1. monoclinic C26H20N2O4Te4 in C2/c: rev-vdW-DF2 reciprocal of the direction-averaged inverse hole effective mass 6.240 m0
2. orthorhombic Pd3Cu3Au2 in Cmmm, +2% biaxial strain in the (001) plane, other dimensions held: HSE near-Fermi-level density of states (DOS, window half-width ≈ 0.2 eV) 0.239 states/eV per atom